First-principles data

| compound | space group | system | functional | result | experiment |
|---|---|---|---|---|---|
| Ca2N3 | C2/m | no spin | r2SCAN | D_calc 2.71 g cm⁻³; energy of cohesion 4.36 eV per atom; total density of states (TDOS) at EF 0.351 per eV per atom | - |
| Zr₁₉TiSb₁₂N₃Te | P312 | - | r2SCAN | D_calc 7.65 g cm⁻³; energy of cohesion 5.44 eV per atom; total density of states (TDOS) at EF 0.397 per eV per atom | - |
| CaYbS₂ | R3̄m | - | r2SCAN | D_calc 5.16 g cm⁻³; energy relative to the most stable decomposition products 10 meV/atom; energy of cohesion 4.96 eV per atom | - |
| NaSc₂₇Sb₆N₂₄ | P31m | - | PBEsol | D_calc 4.76 g cm⁻³; energy relative to the most stable decomposition products 14 meV/atom; total density of states (TDOS) at EF 0.12 per eV per atom | - |
| CeHf₃O₈ | P1̄ | - | r2SCAN | D_calc 9.10 g cm⁻³; energy relative to the most stable decomposition products 62 meV/atom; energy of cohesion 7.53 eV per atom | - |
| Ba5La3Sb6 | P21 | - | r2SCAN+rVV10 | D_calc 5.86 g cm⁻³; energy relative to the most stable decomposition products 41 meV/atom; energy of cohesion 4.25 eV per atom; total density of states (TDOS) at EF 0.42 per eV per atom | - |
| Ta₂Si₃N₆ | R3̄m | - | r2SCAN | D_calc 7.88 g cm⁻³; energy relative to the most stable decomposition products 265 meV/atom; energy of cohesion 6.38 eV per atom | - |
| YIrO₄ | P2₁/c | - | r2SCAN+rVV10 | D_calc 7.96 g cm⁻³; energy relative to the most stable decomposition products 12 meV/atom; energy of cohesion 6.04 eV per atom | - |
| Ga5As3S3 | Pna21 | - | r2SCAN+rVV10 | D_calc 4.49 g cm⁻³; energy relative to the most stable decomposition products 24 meV/atom; energy of cohesion 3.64 eV per atom | - |
| Mg₁₅BeSnSi₁₅As₂₄P₈ | P1 | - | r2SCANh | D_calc 3.40 g cm⁻³; energy relative to the most stable decomposition products 18 meV/atom | - |
| Y₂TiO₅ | C2/c | - | r2SCAN+rVV10 | D_calc 4.93 g cm⁻³; energy of cohesion 7.18 eV per atom | - |
| YSc7C6 | R3 | - | r2SCAN+rVV10 | D_calc 4.10 g cm⁻³; energy relative to the most stable decomposition products 28 meV/atom; energy of cohesion 6.34 eV per atom | - |
| CuTiO₃ | Imm2 | - | r2SCAN+U | D_calc 5.22 g cm⁻³; energy relative to the most stable decomposition products 86 meV/atom | - |
| BaCu₂O₄ | Cmmm | - | r2SCAN+U | D_calc 4.98 g cm⁻³; energy relative to the most stable decomposition products -24 meV/atom | - |
| KTlLa4O4Te3 | I4mm | - | PBEsol | D_calc 6.57 g cm⁻³; energy relative to the most stable decomposition products 31 meV/atom | - |
| Mg₃Ni₄ScTi₈O₂₄ | R3̄ | - | r2SCAN | D_calc 4.54 g cm⁻³; energy relative to the most stable decomposition products 24 meV/atom; energy of cohesion 6.23 eV per atom; total density of states (TDOS) at EF 0.29 per eV per atom | - |
| PbO₂ | P6₃mc | - | r2SCAN+rVV10 | D_calc 9.45 g cm⁻³; energy relative to the most stable decomposition products 146 meV/atom; energy of cohesion 3.82 eV per atom | PbO2 (P42/mnm): density = 9.37 g/cm³ (298 K), cohesive energy = 3.34 eV per atom (heats of formation) |
| LaSn | Cmcm | - | r2SCAN | D_calc 6.65 g cm⁻³; energy relative to the most stable decomposition products -21 meV/atom; energy of cohesion 4.52 eV per atom; total density of states (TDOS) at EF 0.60 per eV per atom | - |
| ordered Ga₀.₅Al₁.₅O₃ | R3̄ | - | r2SCAN | D_calc 4.49 g cm⁻³; energy of cohesion 5.92 eV per atom | - |
| Ba₄Al₆O₁₂Te | I4̄3m | - | r2SCAN | D_calc 3.86 g cm⁻³; energy relative to the most stable decomposition products -12 meV/atom; energy of cohesion 6.11 eV per atom | - |
| Pb₄MgO₅ | I4̄ | - | r2SCAN+rVV10 | D_calc 8.51 g cm⁻³; energy relative to the most stable decomposition products 253 meV/atom; energy of cohesion 4.19 eV per atom | - |
| Th₃UC₄ | P4/mmm | - | r2SCAN+rVV10 | D_calc 11.14 g cm⁻³; energy of cohesion 7.35 eV per atom; total density of states (TDOS) at EF 0.546 per eV per atom | - |
| CsSeS | P21/c | - | r2SCAN+rVV10 | D_calc 3.94 g cm⁻³; energy of cohesion 3.02 eV per atom | - |
| SiB39P40 | P-4 | - | r2SCAN+rVV10 | D_calc 2.98 g cm⁻³; energy relative to the most stable decomposition products 24 meV/atom; energy of cohesion 5.37 eV per atom; total density of states (TDOS) at EF 0.07 per eV per atom | - |
| HfB2O5 | Pbcn | - | r2SCAN | D_calc 5.05 g cm⁻³; energy relative to the most stable decomposition products 52 meV/atom; energy of cohesion 7.11 eV per atom | - |
| Ba3Ta3O10 | C2/m | no spin | r2SCAN | D_calc 7.75 g cm⁻³; energy of cohesion 6.87 eV per atom; total density of states (TDOS) at EF 0.206 per eV per atom | - |
| ScPt₂Cd | Fm3̄m | - | r2SCAN | D_calc 13.13 g cm⁻³; energy of cohesion 5.02 eV per atom; total density of states (TDOS) at EF 0.443 per eV per atom | - |
| CuHfRuNb7O21 | P1 | - | r2SCAN | D_calc 6.42 g cm⁻³; energy relative to the most stable decomposition products 75 meV/atom; energy of cohesion 6.57 eV per atom | - |
| PbMn₂Ti₃O₁₂ | P4̄2₁m | - | r2SCAN+U | D_calc 5.68 g cm⁻³ | - |
| In₅Zr₈N₁₁ | P3̄m1 | - | r2SCAN | D_calc 6.53 g cm⁻³; energy relative to the most stable decomposition products 62 meV/atom; energy of cohesion 5.94 eV per atom; total density of states (TDOS) at EF 0.18 per eV per atom | - |
| Ag₂BeSiTe₄ | I4̄ | - | r2SCAN+rVV10 | D_calc 5.74 g cm⁻³; energy relative to the most stable decomposition products 4 meV/atom; energy of cohesion 3.31 eV per atom | - |
| Zr₃As₃Te | I4̄3m | - | r2SCAN | D_calc 6.37 g cm⁻³; energy relative to the most stable decomposition products 40 meV/atom; energy of cohesion 5.15 eV per atom; total density of states (TDOS) at EF 0.38 per eV per atom | - |